DFT results

At the r2SCAN level, C1 N1 Ti2 (R3̄m) shows a mean density of states in a window of roughly ±0.2 eV centred on EF of 0.308 states/eV per atom and an avg. Fermi velocity vF of 6.380 10⁵ m/s.

According to vdW-DF-cx, molybdenum mononitride (P6₃/mmc) (+1.6% biaxial strain in the (0001) plane) has a mean density of states in a window of roughly ±0.2 eV centred on EF of 0.410 states/eV per atom.